First-principles data

With r2SCAN ΔSCF on r2SCAN+rVV10 geometries, we obtain for a surface Hf atom (bonded to 6 O, and to O of the adsorbate; 1.8 Å below the adsorbate-free surface's top heavy atom; one of 2 alike) beside reacted BuPO3H2 (split into C4H10O3P (on Hf) and H (on O)) on hydroxylated (-111) surface of monoclinic HfO2 with 2.3 terminal and 2.3 bridging OH groups per nm² (adsorbed at an areal density of 0.76/nm²) (remark: its lab check passed, but had no case like this; its calibration, in a metal, may not carry over; other products may be lower; less sure for a transition metal in a compound) a Hf 4f7/2 core-level binding energy (CLBE, from the surface's pre-adsorption vacuum level, aligned to one measured peak) of 21.45 eV.